DFT results

crystal  space group  system  theory  remark  result
MgCdSe2  R3m  neutral Se-on-Mg antisite, 28-atom cell, from the pure elements  PBE+D3  doubtful: it includes the strain energy of another functional's geometry  formation energy 4.01 eV
S3TaTeW  #156  chlorine on the sulfur site (ClS) (site 3 of 3), doped with 16.7% chlorine  DFT (LDA)  doubtful  density of states within about 0.4 eV of the Fermi level 0.218 states/eV per atom
ordered CdS0.25Te0.75  #25  -  DFT (LDA)  -  electron effective mass 0.05 m_e
CMoW  #18  (0 0 1) surface, 6.0 Å slab  DFT (r2SCAN)  -  density of states within about 0.2 eV of the Fermi level 0.644 states/eV per atom